Calculated properties

Q: What does r²SCAN give for zirconium ditelluride in #164?
A: The electronic DOS in a window of about ±0.2 eV centered on the Fermi energy is 0.280 states/eV per atom and the ⟨vF⟩ is 5.207 10⁵ m/s.

Q: What does GGA-PBE give for hcp rhodium metal?
A: The electronic DOS in a window of about ±0.2 eV centered on the Fermi energy is 1.634 states/eV per atom.

Task: estimate the LDA result for MnP-type platinum silicide.
Answer: electronic DOS in a window of about ±0.2 eV centered on the Fermi energy 0.245 states/eV per atom

Q: What does r²SCAN give for Sn2PbSi(11-20) in #160 (slab thickness = 4.5 Å) (remark: doubtful)?
A: The electronic DOS in a window of about ±0.2 eV centered on the Fermi energy is 0.525 states/eV per atom.

Q: What does PBE+D3(BJ) give for AuAg(0 1 0) in #59 (slab thickness = 8.1 Å) (remark: doubtful)?
A: The electronic DOS in a window of about ±0.2 eV centered on the Fermi energy is 0.322 states/eV per atom.

Q: What does GGA-PBE give for IrCo2Al in Immm?
A: The electronic DOS in a window of about ±0.2 eV centered on the Fermi energy is 1.016 states/eV per atom, the ⟨vF⟩ is 2.375 10⁵ m/s, the spin polarization near the Fermi level is -54.75 % and the maximum atom-resolved spin moment is 1.578 μ_B.

Q: What does LDA give for PtNiGe2(0 1 0) in #26 (slab thickness = 17.8 Å)?
A: The electronic DOS in a window of about ±0.2 eV centered on the Fermi energy is 0.426 states/eV per atom.

Task: estimate the GGA-PBEsol result for a (100)-oriented slab of Pd2Ni3 (around 7 Å thick, {211} surface in the parent cubic setting, substitutional Au on the outermost Pd sites).
Answer: electronic DOS in a window of about ±0.2 eV centered on the Fermi energy 1.663 states/eV per atom and spin polarization near the Fermi level -79.95 %

Q: What does r²SCAN give for a (11-20)-oriented slab of CoPt (slab thickness ca. 8 Å, Miller indices {110} referred to the underlying cubic lattice)?
A: The electronic DOS in a window of about ±0.2 eV centered on the Fermi energy is 0.949 states/eV per atom, the spin polarization near the Fermi level is -73.30 % and the maximum atom-resolved spin moment is 2.192 μ_B.

Task: estimate the GGA-PBE result for WGeSi(1 1 0) in #107 (slab thickness = 9.2 Å) (remark: doubtful).
Answer: electronic DOS in a window of about ±0.2 eV centered on the Fermi energy 0.562 states/eV per atom

Task: estimate the GGA-PBE result for C14 Laves phase TaCo2(10-10) (slab thickness = 4.1 Å).
Answer: electronic DOS in a window of about ±0.2 eV centered on the Fermi energy 1.249 states/eV per atom, spin polarization near the Fermi level -6.99 % and maximum atom-resolved spin moment 0.900 μ_B

Q: What does GGA-PBE give for the (100) surface of TaWGe2Si2 in C2/m (4.1 Å film)?
A: The electronic DOS in a window of about ±0.2 eV centered on the Fermi energy is 0.875 states/eV per atom.

Q: What does GGA-PBE give for a (100) film of GaSn (about 11 Å thick, with Pb for the outermost Sn)?
A: The electronic DOS in a window of about ±0.2 eV centered on the Fermi energy is 0.558 states/eV per atom.

Q: What does PBEsol+D3(BJ) give for magnesium silicon arsenide(11-20) in #156 (slab thickness = 6.0 Å)?
A: The electronic DOS in a window of about ±0.2 eV centered on the Fermi energy is 0.851 states/eV per atom.

Task: estimate the GGA-PBE result for TiMoC(11-20) in #156 (slab thickness = 6.0 Å).
Answer: electronic DOS in a window of about ±0.2 eV centered on the Fermi energy 0.902 states/eV per atom

Task: estimate the GGA-PBE result for Cu3Au-type HfRh3.
Answer: electronic DOS in a window of about ±0.2 eV centered on the Fermi energy 0.900 states/eV per atom and ⟨vF⟩ 4.225 10⁵ m/s

Task: estimate the LDA+SOC result for the (11-20) surface of PdSe in P63/mmc (3.9 Å film).
Answer: electronic DOS in a window of about ±0.2 eV centered on the Fermi energy 1.009 states/eV per atom

Q: What does LDA give for MnCuZn2(1 1 0) in #123 (slab thickness = 7.7 Å)?
A: The electronic DOS in a window of about ±0.2 eV centered on the Fermi energy is 0.645 states/eV per atom, the spin polarization near the Fermi level is -33.89 % and the maximum atom-resolved spin moment is 3.657 μ_B.

Q: What does GGA-PBE give for an ultrathin sheet of Mo3ReS8 in #6 (2-layer slab)?
A: The electronic DOS in a window of about ±0.2 eV centered on the Fermi energy is 0.451 states/eV per atom.

Q: What does GGA-PBE give for TiVC2(10-10) in #166 (slab thickness = 3.5 Å)?
A: The electronic DOS in a window of about ±0.2 eV centered on the Fermi energy is 0.424 states/eV per atom.

Q: What does GGA-PBEsol give for hcp scandium(10-10) (slab thickness = 5.7 Å)?
A: The electronic DOS in a window of about ±0.2 eV centered on the Fermi energy is 1.570 states/eV per atom.

Q: What does GGA-PBEsol give for HfZr2N3(0 0 1) in #139 (slab thickness = 6.8 Å)?
A: The electronic DOS in a window of about ±0.2 eV centered on the Fermi energy is 0.325 states/eV per atom.

Task: estimate the vdW-DF result for TiNbO4(1 0 0) in #65 (slab thickness = 13.2 Å).
Answer: electronic DOS in a window of about ±0.2 eV centered on the Fermi energy 0.469 states/eV per atom

Task: estimate the GGA-PBEsol result for the (0001) surface of hcp Au in P63/mmc (12.2 Å film).
Answer: electronic DOS in a window of about ±0.2 eV centered on the Fermi energy 0.324 states/eV per atom

Task: estimate the LDA result for an ultrathin sheet of HfSnSe4 in #12 (1 ML).
Answer: electronic DOS in a window of about ±0.2 eV centered on the Fermi energy 0.219 states/eV per atom

Q: What does GGA-PBE give for Ni3Ga(1 1 1) in #221 (slab thickness = 4.1 Å)?
A: The electronic DOS in a window of about ±0.2 eV centered on the Fermi energy is 1.163 states/eV per atom, the spin polarization near the Fermi level is -62.42 % and the maximum atom-resolved spin moment is 0.427 μ_B.

Task: estimate the GGA-PBE result for rock-salt tantalum carbide(1 1 0) (slab thickness = 4.8 Å).
Answer: electronic DOS in a window of about ±0.2 eV centered on the Fermi energy 0.669 states/eV per atom

Q: What does RPBE give for monoclinic copper(II) fluoride(0 0 1) (slab thickness = 4.7 Å)?
A: The electronic DOS in a window of about ±0.2 eV centered on the Fermi energy is 1.042 states/eV per atom.

Q: What does LDA give for hcp ruthenium(0001) in #194 (slab thickness = 17.2 Å)?
A: The electronic DOS in a window of about ±0.2 eV centered on the Fermi energy is 1.015 states/eV per atom.

Task: estimate the PW91 result for the (100) surface of PdNiGe2 in Pmn21 (3.6 Å film).
Answer: electronic DOS in a window of about ±0.2 eV centered on the Fermi energy 0.586 states/eV per atom

Q: What does LDA give for the (001) surface of rock-salt TiN in Fm-3m (8.4 Å film)?
A: The electronic DOS in a window of about ±0.2 eV centered on the Fermi energy is 0.517 states/eV per atom.

Task: estimate the r²SCAN result for zirconium nitride(10-10) in #194 (slab thickness = 8.2 Å).
Answer: electronic DOS in a window of about ±0.2 eV centered on the Fermi energy 0.354 states/eV per atom